Q: What does PBEsol on HSE06 geometries give for the lithium–silver complex (Li_{Zn}–Ag_{Zn}) in ZnO (zinc(II) oxide) (charge 0, spin 1, about Cs symmetry, nucleus: Zn with 4 O at 1.96 to 1.98 Å, 3.28 Å from the atom with the most spin, mean of 2 alike) (remark: the isotropic part lacks core polarization)?
A: The a_iso(⁶⁷Zn) is -5.33 MHz and the Zn-67 anisotropic HFCC A_dip (A∥ = A_iso + 2A_dip) is -0.75 MHz.